Simulation summary

Formula, Space group, System, Functional, Remark, Result
trigonal GaAl₂As₃(112̄0) surface, "P3m1, trigonal", 10.1 Å film, SCAN, doubtful: it includes the strain energy of another functional's geometry, surface energy 0.83 J/m²
AlInPAs, Cm, -, DFT (PBE), -, mean distance from Al to its 4 nearest neighbours 2.439 Å; mean distance from In to its 4 nearest neighbours 2.616 Å
rhombohedral GaF₃(101̄0) surface, -, 4.3 Å film, DFT (PBE), -, electron affinity 5.57 eV
hexagonal TiSiC₂, "P6₃mc, hexagonal", "neutral C monovacancy (next to 3 Si and 1 Ti), 32-atom cell", revPBE, "doubtful: the moment doesn't fit the electron count, so bands are partly filled on this k-mesh", net spin moment of the cell 0.617 μB; largest spin moment on one atom 0.081 μB
bcc In(001) surface, -, 7.6 Å film, DFT (PBE), -, mean distance to the nearest neighbour 3.263 Å; distance between the film's outermost nuclei 5.582 Å; shortest distance between two atoms 3.231 Å
SnSiSSe₃, -, two-dimensional (2D) nanosheet, HSE03, -, computed band gap 0.65 eV
orthorhombic HfTiO₄(100) surface, "Pmn2₁, orthorhombic", 3.9 Å film, DFT (PBEsol), -, ionization potential 7.62 eV
monoclinic CoNiGeSi(010) surface, "P2₁/m, monoclinic", 4.9 Å film, SevenNet-l3i5 (machine-learned potential), -, surface energy 1.37 J/m²